DFT results

Crystal & Space group & System & Functional & Remark & Result \\
\hline
tetragonal (P42/nmc) ZrO₂:La with La at a cation-site fraction of 6.25% and compensating V_O at an O-site fraction of 1.56% & - & on a (111) polar-phase template at +2% epitaxial strain, in its own energetically favored orientation, one Zr₃₀La₂O₆₃ quasirandom configuration & DFT-LDA & not checked against measurements; the tetragonal cell is distorted, and is tetragonal only on average & shortest cell edge in the pseudocubic setting 5.095 Å; intermediate pseudocubic lattice constant 5.116 Å; long-axis lattice parameter of the pseudocubic cell 5.190 Å \\
N-doped monoclinic Hf₀.₅Zr₀.₅O₂ (P21/c) with N on 3.12% of anion sites and charge-compensating vacancies on 1.56% of O sites & - & σ = 0, single SQS configuration, Hf₁₆Zr₁₆O₆₁N₂ & HSE06 hybrid DFT & - & tr(ε^S)/3 (static, relative) 18.1; smallest principal component of the clamped static dielectric tensor 15.7; intermediate principal value of the clamped static dielectric tensor 18.8; largest principal static relative permittivity ε^S 19.9 \\
gas-phase reaction SiH2Me2 + NH3 → SiH2Me(NH2) + CH4 & - & - & ωB97M(2)//PBE0-D3(BJ) & not checked against measurements; the barrier from the reactants' complex may be much higher & enthalpy of activation, ΔH‡, at T = 298 K for a single step, with separated reactants as the zero of enthalpy 212.4 kJ/mol \\
one platinum atom on an unsupported 1H-phase NbS₂ monolayer with one sulfur vacancy on the upper side & - & - & r2SCAN+rVV10 on rev-vdW-DF2 geometries & not checked against measurements; from below, a trap on the path costs more to leave; noisy, as this method makes the sheet falsely magnetic & top-to-bottom penetration barrier (E_b) from the as-landed adsorbed state 2.45 eV; E_a for penetration of the sheet from below, from the landing site 1.14 eV \\
H-covered Ge(001)-2×1, with its top layer of Si & - & reaction H* + H* → H2(g) (recombinative desorption) with one atom from each of two neighbouring top atoms that aren't dimerised (SiH-H and SiH-H), 2.56 nm² supercell & r2SCAN+rVV10 & - & E_ZPE(TS) − E_ZPE(initial state) -0.16 eV; ZPE correction to the reaction energy, with separated products as the final state -0.14 eV \\
[AlI(CH₃CH(CH₂)CH₃)2] adsorbed on Al₃Ti(110) terminated by a layer of Al atoms & - & - & r2SCAN+rVV10//rev-vdW-DF2 & the same calculation in rev-vdW-DF2 missed its lab check on binding energies; some starts fell apart, so it may be short-lived & Gibbs adsorption energy within the harmonic approximation at 200 °C and 10 Pa -0.10 eV; Gibbs adsorption energy within the harmonic approximation at 300 °C and 10 Pa 0.20 eV; Gibbs adsorption energy within the harmonic approximation at 400 °C and 10 Pa 0.50 eV \\
aqueous Si–N cleavage in a silicon nitride cluster model (ring SiF₂NH(SiH₂NH)₂, site SiF₂-NH, etching species OH⁻) & - & microsolvated by 3 extra waters, 1 mol/L etchant, associative route, not the most favorable path found & LC-ωPBE-D3(BJ)/SMD//B3LYP-D4 & this method missed its lab check; ωB97M-V's Si-N barriers are far below those from measured etch rates & maximum Gibbs energy rise from the reactants or any minimum to a later transition state at 25 °C 62.1 kJ/mol \\
BBB(a) → B2(a) + B(a) on the Si-terminated (112) face of the tetragonal polymorph of MoSi₂ & - & - & harmonic transition-state theory on r2SCAN+rVV10//rev-vdW-DF2 & the same calculation in rev-vdW-DF2 missed its lab check on barriers; the surface itself rearranges; an adsorbed atom has sunk below the surface; the saddle has no imaginary mode on a rigid slab; the barrier may be too low, as DFT didn't follow the whole path & common logarithm of the rate constant of the back reaction in s⁻¹ per site, at 300 °C and unit coverages 5.9 \\
the reaction Al(CH3)3Br* + MoO2Br* → Al(CH3)2Br* + MoO2(CH3)Br* on Mo(321) & - & - & harmonic transition-state theory on optB88-vdW//rev-vdW-DF2 & the same calculation in rev-vdW-DF2 missed its lab check on barriers; the program warned about an electronic state; close to its periodic image, so may depend on the cell's size; the path may rise further; only an estimate, as no saddle converged; further bonds break past the saddle & lg(k_f/s⁻¹) at 200 °C, site-normalised, unit coverages 9.0; lg(k_f/s⁻¹) at 300 °C, site-normalised, unit coverages 9.5; lg(k_f/s⁻¹) at 400 °C, site-normalised, unit coverages 10.0; common logarithm of the rate constant of the back reaction in s⁻¹ per site, at 300 °C and unit coverages 5.3 \\
NiSi & Pnma & free-standing 1.11 nm thick (001) film, 16 atomic layers, both faces Si-terminated and cut 0.59 Å above the next Ni layer, 300 K, current along [010] & r2SCAN meta-GGA & not checked against measurements & ballistic conductance per unit width at E − E_F = -0.2 eV 7.11 G₀/nm; ballistic conductance per unit width at E − E_F = -0.1 eV 6.57 G₀/nm; ballistic conductance per unit width at E − E_F = +0.1 eV 7.60 G₀/nm; ballistic conductance per unit width at E − E_F = +0.2 eV 8.33 G₀/nm \\
gaseous TaFCl2 & - & name: dichlorofluorotantalum & PBE0-D3(BJ)//ωB97X-D3(BJ) & not checked against measurements; a ground state's spin is unsure & vertical IP 7.83 eV; adiabatic IE 7.70 eV; EA (vertical) 1.00 eV; adiabatic EA 1.13 eV \\
HfF₄(100) & - & ligand transfer F* + SOCl2 → Cl* + SOFCl, which hands Cl to a top Hf atom (originally bonded to 6 F), 1.52 nm² supercell & rev-vdW-DF2//r2SCAN+rVV10 & r2SCAN+rVV10 missed its lab check on barriers; a higher saddle may lie on the way; a lower path may exist & E_a from the adsorbed state 1.06 eV; E_TS relative to the separated reactants 0.20 eV; E_a,rev (from the adsorbed products) 0.24 eV; largest cumulative energy rise from any state to a later one on the reaction and desorption pathway 1.13 eV \\
bare Mo(110) vs. amorphous Si₃N₄ (4.3 nm⁻² NH₂, 4.3 nm⁻² NH) & - & initial uptake of MoO2Br2 after the inhibitor acetylacetone (enol) (100 Pa; a full layer wherever it stays), gas-phase precursor at a pressure of 10 Pa & transition-state theory on rev-vdW-DF2//r2SCAN+rVV10 (no better than guessing on published processes) & this method missed its lab check on sticking probabilities; first steps on ideal surfaces, not a film's selectivity; one patch of a glass that a learned potential made; the limits are for a further step that takes 1 s or no time; the slab has a lower form; this approach missed its lab check on selectivity; uptake on Mo(110) is rough & lower limit of log10 of the uptake-rate ratio Mo(110)/Si₃N₄ at 250 °C -10.0; lower limit of log10 of the uptake-rate ratio Mo(110)/Si₃N₄ at 400 °C -11.8; lower limit of log10 of the uptake-rate ratio Mo(110)/Si₃N₄ at 550 °C -12.7; upper end of the range of log10(rate on Mo(110) / rate on Si₃N₄) for uptake at 250 °C -7.0; upper end of the range of log10(rate on Mo(110) / rate on Si₃N₄) for uptake at 400 °C -6.4; upper end of the range of log10(rate on Mo(110) / rate on Si₃N₄) for uptake at 550 °C -5.8 \\
amorphous In-Ga-Zn-O (In:Ga:Zn = 1:3:2) & - & O atom (bonded to 1 In and 2 Ga at 1.79 to 2.12 Å), no defects, quench #2 & r2SCAN meta-GGA & such values missed their lab check; a learned potential made the glass & ¹⁷O quadrupolar coupling constant C_Q 5.04 MHz; quadrupolar asymmetry parameter η_Q 0.43 \\
CHCCHC* + O* -> CCHCC* + OH* on Co (0001) & - & - & optB88-vdW//rev-vdW-DF2 & not checked against measurements & surface reaction energy ΔE, each adsorbate in its own cell 0.67 eV \\
unmodified Cu₂O (111) surface & - & ordered monolayer of the carboxylic acid C13H26O2 (R-COOH → RCOO* + H*, R = dodecyl, H* on a surface anion), 4.84 molecules/nm², 3 per cell & BEEF-vdW on rev-vdW-DF2 geometries & this kind of calculation missed its lab check; such changes were mostly too negative; a non-stoichiometric surface may be more stable; not every molecule is bonded to the surface; protons moved, so the layer isn't quite the equation's product; includes a rearrangement of the surface & surface-dipole contribution to the work function change on coating (vacuum-level step, no band bending) -1.40 eV \\
gas-phase reaction ZnH(NMe2) → Zn(NMe2) + H & - & - & a collision-limit estimate on ωB97M(2)//PBE0-D3(BJ) & not checked against measurements & log₁₀ of the upper-bound high-pressure-limit rate coefficient in s⁻¹ at 200 °C -21.2; log₁₀ of the upper-bound high-pressure-limit rate coefficient in s⁻¹ at 300 °C -14.5; log₁₀ of the upper-bound high-pressure-limit rate coefficient in s⁻¹ at 400 °C -9.9 \\
gas-phase conversion of AlCl₃ to Al(SiH₃)Cl₂ via silylation by SiH₄ with release of HCl & - & - & transition-state theory with Eckart tunneling on CCSD(T)//ωB97X-D3(BJ) & not checked against measurements & log₁₀[k_∞(100 °C)/(cm³ molec⁻¹ s⁻¹)] -36.2; log₁₀[k_∞(200 °C)/(cm³ molec⁻¹ s⁻¹)] -31.1; log₁₀[k_∞(300 °C)/(cm³ molec⁻¹ s⁻¹)] -27.8; log₁₀[k_∞(400 °C)/(cm³ molec⁻¹ s⁻¹)] -25.4 \\
lead zirconium titanium oxide Pb₂ZrTiO₆ & R3m & hafnium replacing titanium (HfTi) & r2SCAN meta-GGA & - & Q_Bader(Hf), q = 0 2.70 e \\
short-circuited Pt/PbTiO₃/Pt heterostructure (tetragonal P4mm film, all layers (001)-oriented) & - & 17 cation planes thick, ending in TiO2, fcc Pt strained to fit the film, abrupt single-domain model, with Sn in place of all the outermost cations at its top interface, polarized toward the top interface, at the interface that the polarization points toward & r2SCAN+rVV10 & not checked against measurements & d_int (last cation plane of the film to first plane of the electrode) 2.19 Å; corrugation of the electrode plane nearest the film 0.00 Å; Q_Bader/A of the electrode's nearer half -2.39 e/nm²; average Bader charge per O atom in the film's outermost O layer -1.22 e; signed distance from the film's outermost cation plane to its outermost oxygen atom (outward positive) -0.79 Å \\
gaseous TaF5(NH3) & - & name: amminepentafluorotantalum & ωB97M-V without VV10//ωB97X-D3(BJ) & not checked against measurements & electronic contribution to the mean static polarizability 7.76 Å³ \\
OH-terminated a-HfO₂ (6.7 groups/nm²) with MoCl₅ dissociatively chemisorbed as MoCl₄* + Cl* & - & H2 adsorbed, surface cell area 1.19 nm² & r2SCAN+rVV10 & one patch of a glass that a learned potential made & supercell dipole moment change due to adsorption, positive when the positive end points to the vacuum 0.01 e Å; ΔZPE for adsorption 0.06 eV; harmonic ΔS of adsorption at 250 °C and 1 bar -77 J/(mol K) \\
Si-N bond-breaking reaction in wet etching of silicon nitride by aqueous H₃PO₄ plus H₃O⁺ (cluster model Si(NH₂)₂F-NHSiH₃) & - & microsolvated by 3 additional H2O, c(preassociated etchant) = 1 mol/L, associative path & ωB97M-V/SMD//B3LYP-D4 & this method missed its lab check; probably overstates the barrier, as another protonated group would leave first; ωB97M-V's Si-N barriers are far below those from measured etch rates & maximum Gibbs energy rise from the reactants or any minimum to a later transition state at 25 °C 45.7 kJ/mol; log10 of the reaction rate per bond in 1/s from the Eyring equation at 25 °C with the preassociated etchant complex at 1 M 4.8 \\
zinc-blende GaAs & - & zirconium replacing gallium (ZrGa), charge +1, atom: As with 4 Ga at 2.45 to 2.46 Å, 4.7 Å from the defect & HSE06 ΔSCF on r2SCAN geometries & such values missed their lab check; one k-point can split like atoms by about 0.3 eV & As 3d core-electron binding energy shift (ΔCEBE) relative to the pristine lattice 0.22 eV \\
Ce-doped monoclinic Hf₀.₅Zr₀.₅O₂ (P21/c) with 6.25% of cation sites substituted & - & on a (001) polar-phase template at +2% epitaxial strain, in its own energetically favored orientation, one Hf₁₅Zr₁₅Ce₂O₆₄ quasirandom configuration & r2SCAN meta-GGA & not checked against measurements & tr(ε^S)/3 (static, relative) 19.8; out-of-plane static dielectric constant at constant strain, long and twofold axes lying in the film plane 22.3; direction-averaged optical permittivity 4.81; smallest principal component of the clamped static dielectric tensor 16.8; intermediate principal value of the clamped static dielectric tensor 20.1; largest principal static relative permittivity ε^S 22.4 \\
the gas-phase dissociation ZnH(iPr)⁺ → Zn(iPr) + H⁺ & - & - & ωB97M-V//ωB97X-D3(BJ) & not checked against measurements & dissociation energy at 0 K 8.42 eV \\
conversion of [Hf(OH)₄(H₂O)₂] to [Hf(NH₃)(OH)₄(H₂O)] in water with uptake of NH₃ and release of H₂O & - & - & LC-ωPBE-D3(BJ)/SMD//B3LYP-D4 with no outer waters & not checked against measurements, and ωB97M-V/SMD's mean absolute error on binding constants is 8.1 log units & decimal logarithm of the equilibrium constant K at 25 °C 3.7 \\
Si-I & - & boron in an interstitial position (Bᵢ), charge +1, atom: Si with 1 B at 2.02 Å and 6 Si at 2.51 to 2.52 Å, part of the defect & PBEsol ΔSCF on r2SCAN geometries & such values missed their lab check; one k-point can split like atoms by about 0.3 eV; the frozen core may make Si's shifts 10 to 20% too large & Si 2p core-electron binding energy shift (ΔCEBE) relative to the pristine lattice 1.28 eV \\
an isolated pair of neutral Fe and Co atoms & - & lowest electronic state found, relative to the separate atoms & scalar-relativistic ωB97M-V & not checked against measurements & potential energy of interaction with the atoms 2 Å apart 0.041 eV \\
diffusion of the Si self-interstitial along the coincidence interface of Si-terminated CoSi2(111) with Ti(0001) & - & CSL-type match of 7:12 surface cells, in-plane rotation 10.9°, Ti strain -2.2% and -2.2% & RPBE & the same calculation in r2SCAN missed its lab check; an idealized interface; may depend on the cell's width; metastable, as the host can rebuild around the defect; the defect probably lies lower away from the interface; not relaxed in its magnetic state; the interface was relaxed in a higher electronic state & energy barrier to migration along [1̄01] 1.26 eV; energy barrier to migration along [12̄1] 1.26 eV \\
a regular C-C bond with added F near the interface of SiO2 on the polar faces of 4H-SiC (model 4) & - & 1.1 Å into the 4H-SiC from interface 1, the Si face, (0001), of 4H-SiC against SiO2 & HSE06 hybrid DFT & one site in one model; the defect moves or rebonds away from this site; the passivant doesn't stay bonded at the defect; not checked against measurements & E_b(F) at constant q = +1 (vs. free F atom, E_b > 0 means bound) 4.27 eV; binding energy with respect to free atomic fluorine (positive when bound) for E_F at the valence band edge of 4H-SiC 3.19 eV \\
c-BN & - & manganese replacing boron (MnB), ground-state structure at each charge state q & r2SCAN meta-GGA & not checked against measurements & relaxation volume for q = -1, E_F at the VBM 11.7 Å³; relaxation volume in charge state -1 with the Fermi level at the conduction band minimum 11.1 Å³; formation energy shift per percent of tensile biaxial (001) strain, q = -1, at E_F = E_V -449 meV/%; slope of defect formation energy vs. tensile strain, uniaxial stress along [110], charge -1, Fermi level at the valence band edge -226 meV/% \\